Calculations on In2Ga3AsN4 in P1 (+0.8% uniaxial strain along [001]) with r2SCAN yield a mean electron effective mass of 0.07 m_e.
With PET-OMAD-S (machine-learned potential), we obtain for a 2D slab of SnSe (lattice parameters set to GeSe values) a lowest optical phonon at the zone centre (negative if imaginary) of 34.82 cm⁻¹.
With PBEsol, we obtain for VW4Ge3Si7 in Cm a density of states within about 0.4 eV of the Fermi level of 0.247 states/eV per atom.
Calculations on ordered Ba0.5Sr0.5ZrO3 in #160 with MACE-MPA-0 (machine-learned potential) (remark: without LO-TO splitting) yield a highest zone-center phonon frequency of 777 cm-1.
With PBE+D3(BJ), we obtain for HfSiSe in #129 a lattice constant a of 3.575 Å, a lattice constant c of 8.264 Å, a density of 8.976 g/cm³ and a mean distance to the nearest neighbour of 2.661 Å. Experimentally, it has a = 3.63, c = 8.32 Å (tetragonal) and a density of 8.65 g/cm³ (tetragonal, X-ray density).
Calculations on HfSSe in #156 with HSE06@PBE yield a calculated smallest direct gap of 1.908 eV.
With PBE, we obtain for chalcopyrite CuInSe2 in I-42d (-2% uniaxial strain along [001]) an energy relative to the unstrained cell of 1.110 meV/atom and a uniaxial stress, positive in tension of -0.694 GPa.
Calculations on Pb4AlRuTa2O12 in I4/mmm with PBEsol yield a volume of 12 Å³/atom.
With SevenNet-l3i5 (machine-learned potential), we obtain for FeAu2Ni in #123 (remark: doubtful: it relaxed to a cell whose proportions differ from the given one's by over 8%; without LO-TO splitting) a highest zone-center phonon frequency of 193 cm-1.
Calculations on AlB2P2N in P3m1 with MACE-MPA-0 (machine-learned potential) (remark: doubtful: it relaxed to a cell whose proportions differ from the given one's by over 8%) yield a formation energy of -0.1 eV/atom.
With r2SCAN, we obtain for KLaSn2Te6 in #123 (remark: doubtful) a density of states within about 0.2 eV of the Fermi level of 0.382 states/eV per atom.
With PBE0@PBE, we obtain for a sheet of WSTe (-1% biaxial strain in its plane) a calculated band gap of 2.5 eV.
With PBEsol, we obtain for NiAl2B6 in C2/m a formation energy of 0.0 eV/atom.
With PBE, we obtain for MoNbN2 in #187 a density of states within about 0.2 eV of the Fermi level of 0.477 states/eV per atom and a mean Fermi velocity of 3.733 10⁵ m/s.
Calculations on PbBi2HfO6 in Pmm2 with PBEsol yield a formation energy of -1.7 eV/atom.
Calculations on a 2D slab of WS2 (both in-plane lattice constants changed by +0.75%) with GFN1-xTB (tight binding) yield a lowest optical phonon at the zone centre (negative if imaginary) of 305.6 cm⁻¹.